Simulation summary

Task: estimate the r2SCAN result for AuSbSe2 (R-3m) (on the lattice of InSbSe2).
Answer: density of states within about 0.2 eV of the Fermi energy 0.305 states/eV per atom and average v_F 5.818 10⁵ m/s

Task: estimate the PBEsol result for In2Ga2N3As (Pmm2) (+1.2% biaxial strain in the (010) plane).
Answer: lowest Γ-point phonon frequency excluding acoustic modes (imaginary reported as negative) 58.68 cm^-1

Q: What does PBEsol give for intermetallic BaAg2PtAu (#107) (lattice parameters set to BaMg2PtAu values)?
A: The electrical resistivity at 300 K is 14.9 μΩ-cm.

Task: estimate the HSE06 result for intermetallic AuIn (#62).
Answer: calculated band gap 0.00 eV
In the lab, AuIn (phase not stated) shows a band gap of 0 eV (a metal, no gap).

Task: estimate the SG4 result for the indium vanadium oxide In3VO4 (#44).
Answer: conduction-band effective mass 0.50 m0

Q: What does r²SCAN+D3(BJ)-ATM give for LiNbO3-type lithium tantalate?
A: The E_f is -2.97 eV/atom.
Experimentally, it has a formation enthalpy of -1419.2 kJ/mol (hexagonal, 298 K).

Q: What does HSE06 give for Pb6 S3 Se2 Te1 (#12) (remark: doubtful: it includes the strain energy of another functional's geometry)?
A: The E_f is -0.55 eV/atom.

Q: What does MACE-MPA-0 (machine-learned potential) give for the silver indium iodide AgInI4 (#82)?
A: The atomic volume is 47.6 A^3/atom.

Q: What does r2SCAN give for the magnesium cadmium mercury telluride MgCdHgTe3 (#8)?
A: The hole effective mass (harmonic mean over directions) is 0.251 m0, the polycrystalline shear modulus in the Voigt-Reuss-Hill approximation is 13.81 GPa, the Young's modulus (Voigt–Reuss–Hill average) is 37.09 GPa, the Poisson's ratio from the Hill-averaged bulk and shear moduli is 0.343 and the longitudinal acoustic velocity (polycrystalline average) is 3.176 km/s.

Q: What does PBEsol+D3 give for the indium aluminum antimonide InAlSb2 (#115) ((001) in-plane biaxial strain of +2%)?
A: The calculated band gap is 0.35 eV.

Q: What does r2SCAN give for B1 Ga3 P3 Sb1 (#156)?
A: The atomic volume is 19.9 A^3/atom.

Task: estimate the r2SCAN result for intermetallic BeOsPb (#107).
Answer: density 14.01 g/cm^3, mean nearest-neighbor separation 2.431 Å, unit-cell parameter a 3.178 Å, lattice constant c 9.539 Å and average Pb-site bond length (10 nearest neighbors) 2.980 Å